DFT results

When monoclinic Zr4Ir3Pd [Pm] is calculated with r2SCAN, the bulk modulus B0 is 168 GPa.